Calculated properties

| Crystal | Symmetry | System | Method | Remark | Result |
|---|---|---|---|---|---|
| gaseous SiH3I | - | name: iodosilane | binary-encounter-Bethe (BEB) theory on G0W0 levels//ωB97X-D3(BJ) | not checked against measurements | total electron-impact ionization cross section Q_ion(12 eV) 0.777 Å²; total electron-impact ionization cross section Q_ion(15 eV) 2.53 Å²; total electron-impact ionization cross section Q_ion(20 eV) 5.19 Å²; total electron-impact ionization cross section Q_ion(30 eV) 8.40 Å²; total electron-impact ionization cross section Q_ion(50 eV) 10.1 Å²; total electron-impact ionization cross section Q_ion(70 eV) 9.96 Å² |
| amorphous In-Ga-Zn oxide (In:Ga:Zn = 5:1:3) | - | In atom (with a share of the trapped electrons; neighbours O at 2.07, 2.10, 2.26 and 2.29 Å; nearest metal In at 2.83 Å; 1.98 Å from the defect) at an O vacancy holding one H (charge -1; as H on metal; the missing O was bonded to 2 In and 2 Zn; nearest metals In at 1.7 Å, In at 2.0 Å, Zn at 2.3 Å, Zn at 2.9 Å and Ga at 3.6 Å) | LAK on r²SCAN geometries | such values missed their lab check, which had only other elements; a learned potential made the glass; it may ionize in a larger cell; metals trap two of the electrons, and in HSE06 such forms are almost never as stable as charge +1 | C_Q (e²qQ/h) of ¹¹⁵In -282 MHz; η_Q 0.58 |
| Hf0.5Zr0.5O2:Sn (Pca2₁, Sn on 6.25% of cation sites) | - | biaxially strained (+2%) (001) film, single Hf15Zr15Sn2O64 SQS, coherent polarization reversal by exchange of the polar and nonpolar spacer layers | PBEsol | not checked against measurements | activation barrier for ferroelectric switching 10.3 meV per formula unit; energy difference between the reversed and initial states at fixed dopant positions -0.1 meV per formula unit; switched charge density along c divided by two (P_s) 43.4 μC cm⁻² |
| TiSi2 (titanium disilicide) | Cmcm | vacancy-mediated lithium diffusion, substituting for Si, with an Si vacancy partner, cell setting a < c < b | PBEsol on r²SCAN geometries | not checked against measurements | vacancy–solute binding energy, positive for attraction -0.19 eV |
| adsorbate-free Rh(111) | - | band of the umbrella of CH3 bonded to O (one mode per cell) at the reacting site before the step OMe* + H* → MeOH (earlier: MeOH dissociates at a bond to H), computational cell 1.0 nm² in area | r²SCAN+rVV10 | not checked against measurements | IR intensity per cell from the dynamic dipole normal to the surface 0.1 km/mol |
| near-interface O vacancy in SiO2/Si(110) | - | 2.6 Å into the amorphous SiO2 from interface 1, total charge 0, reaction: Si-Si + a free H atom → Si• + H-Si, or a bridge of H | HSE06 | one path at one site in one model; not checked against measurements | E_IS relative to neutral site + free H atom 0.23 eV; energy of the transition state relative to the neutral site alone and a free H atom 1.65 eV; final-state total energy relative to the neutral site and atomic H in vacuum -0.91 eV |
| SiCl4* → SiCl3* + Cl* on Br-precovered, Si-terminated tetragonal WSi2(112) (6.4 Br/nm²) | - | slab area 1.24 × 10⁻¹⁴ cm² per cell | rev-vdW-DF2 | this method missed its lab check on clean surfaces' barriers; the layer has a lower arrangement that the search missed; the surface itself rearranges; counts from the reactant's rearranged layer; the top may be too high, as its layer is in a higher form than the reactant's; the clean surface's value is doubtful; it binds differently on the clean surface | TS energy shift, covered minus clean surface, gas-referenced 1.51 eV |
| ZrCp(NMe2)3 adsorbed on fluorinated β-Ga2O3(010), with 2.9 terminal F and 8.7 bridging F per nm² | - | associative (non-dissociative) adsorption at 0.73 nm⁻² | r²SCAN+rVV10 | the surface is metastable, as it has a lower form; a bond of the surface opens | Bader charge on the adsorbate (net, positive for electron loss) 0.54 e; adsorption-induced vacuum level shift -1.73 eV |